r2SCAN+rVV10 gives IIn3Te4 (Cm, #8) an electron effective mass m* of 0.23 m0.